{"compound": "BeK4P2", "space_group": "R-3m", "method": "DFT (PBEsol)", "remark": "without LO-TO splitting", "maximum zone-center phonon frequency (no LO-TO splitting) [cm⁻¹]": 859}
{"compound": "CrTi2N3", "space_group": "P-3m1", "method": "MACE-MPA-0 (machine-learned potential)", "remark": "without LO-TO splitting", "maximum zone-center phonon frequency (no LO-TO splitting) [cm⁻¹]": 543}